Simulation summary

Q: What does TASK on r²SCAN+rVV10 geometries give for γ-InSe (R3m) doped with Zn on 6.25% of the In sites (1.1×10²¹ cm⁻³) (bulk van der Waals crystal, ordered neutral dopants on the site next to 3 Se and 1 In in the layer's lower half along z, lattice fixed at undoped-host r2SCAN+rVV10 values, 3m site, without spin-orbit coupling) (remark: not checked against measurements; another form is close in energy, and other methods may prefer it)?
A: The penetration of the Fermi level into the valence band is 0.351 eV and the height of the conduction-band minimum (CBM) above the Fermi energy is 1.740 eV.

Task: estimate the r2SCAN result for bulk AlSb (F-43m) in which 1.56% of the aluminum sites are occupied by zinc (impurity density 2.7×10²⁰ cm⁻³) (periodically repeated neutral impurity, at the pure host's r2SCAN+rVV10 lattice constants, SOC not included) (remark: not checked against measurements).
Answer: EV − EF (undoped host with the same number of holes in jellium) 0.110 eV

Q: What does r2SCAN give for bulk SiGe (F-43m) in which 1.56% of the germanium sites are occupied by beryllium (impurity density 3.7×10²⁰ cm⁻³) (ordered alloy supercell, periodic charge-neutral doping, pristine r2SCAN lattice constants, SOC not included) (remark: not checked against measurements)?
A: The EV − EF (undoped host with the same number of holes in jellium) is 0.295 eV.

Q: What does HSE06 on r²SCAN+rVV10 geometries give for γ-InSe (R3m) doped with P on 6.25% of the Se sites (1.1×10²¹ cm⁻³) (bulk layered, fixed cell of the undoped crystal (r2SCAN+rVV10), periodic neutral dopants, lower-half site (along z) with 3 In nearest neighbors, 3m site, SOC excluded) (remark: not checked against measurements; another form is close in energy, and other methods may prefer it)?
A: The penetration of the Fermi level into the valence band is 0.357 eV and the height of the conduction-band minimum (CBM) above the Fermi energy is 1.260 eV.